Calculated properties

crystal  space group  system  functional  remark  result
C-type yttrium sesquioxide  -  fluorine substituting for oxygen next to germanium substituting for yttrium, charge -1, spin 1/2, on the Y site with 6 O at a mean 2.28 Å, about C1 symmetry, nucleus: O with 1 Ge at 1.89 Å and 3 Y at 2.25 to 2.40 Å, 1.89 Å from the atom with the most spin  r2SCAN on HSE06 geometries  in a test radical the isotropic part was over 25% off the all-electron value  a_iso(¹⁷O) -9.22 MHz; ¹⁷O anisotropic HFCC A_aniso (A∥ = A_iso + 2A_aniso) -6.63 MHz
diamond cubic elemental silicon  -  sulfur on a lattice site next to a nitrogen interstitial defect, net charge 0, electron spin 1/2, roughly Cs local symmetry  PBEsol on HSE06 geometries  the cell is far too small for this state  total spin population on the N atoms 0.00 electrons; total spin population on the S atoms 0.04 electrons; total spin population on the Si atoms 0.96 electrons
reaction Ru(Me-amd)2(CO)2* → Ru(Me-amd)2(CO)* + CO* on Al-terminated RuAl(100) precovered with 1.9 Me-amd per nm²  -  1.61 nm² cell, Me-amd: N,N'-dimethylacetamidinate  harmonic transition-state theory on r2SCAN+rVV10//rev-vdW-DF2  the same calculation in rev-vdW-DF2 missed its lab check on clean surfaces' barriers; any barrier to entering the layer is left out; DFT didn't follow the whole path; may be too fast, as any rise to the separated fragments isn't counted  common logarithm of the reaction probability per surface collision from the gas phase at 300 °C, layer blocking not included 0.0
AlN (P63mc) with Sb on 2.78% of the N sites (1.3×10²¹ cm⁻³)  -  periodic array of neutral dopants, at the undoped r2SCAN lattice, no spin-orbit coupling  HSE06 on r2SCAN geometries  this method missed its lab check; other states lie between the host-like edges  calculated change in Eg with doping (host-like valence edge to host-like conduction edge) 0.074 eV
hafnium zirconate (HfZrO4)  Pc  chromium substituting for hafnium, polar orthorhombic phase, Hf and Zr in alternate (001) planes, charge -2, spin 2, about C1 symmetry, nucleus: Cr with 5 O at 2.05 to 2.28 Å, part of the defect and with the most spin  hybrid DFT (HSE06)  -  atomic spin population (Voronoi partitioning) 3.725 electrons; l = 0 projected spin population in the atom's PAW sphere 0.051 electrons; p contribution to the site's PAW-sphere spin magnetisation 0.021 electrons; d-orbital spin population in the atom's PAW sphere 3.618 electrons
vanadium aluminium carbide (V2AlC)  P63/mmc  manganese substituting for aluminum  optB86b-vdW on r2SCAN geometries  -  local magnetic moment on Mn 2.92 Bohr magnetons
ruthenium (0001) bearing a complete H adlayer in the fcc positions  -  C atom (bonded to 3 H and N) of intact adsorbed MeNH2, adsorbate coverage of 0.99 per nm²  PBEsol ΔSCF on r2SCAN+rVV10 geometries  not checked against measurements  core-level C 1s binding-energy shift (relative to C bonded to 3 H and N in gaseous MeNH2, after adding the adsorbate-free surface's work function) -0.73 eV
bare W(110) slab  -  surface W atom (bonded to H and 10 W, and to 2 C of the adsorbate; 0.1 Å above the adsorbate-free surface's top heavy atom) beside the adsorbed product of the step Et* → CH2=CH2* + H* (earlier: Et is adsorbed alone), adsorbate coverage of 0.88 per nm²  PBEsol ΔSCF on r2SCAN+rVV10 geometries  its lab check passed, but had no case like this; the product may have lower forms  W 4f7/2 core-level binding energy relative to EF (calibrated against one experimental peak) 31.38 eV; W 4f7/2 BE shift from the substrate signal -0.01 eV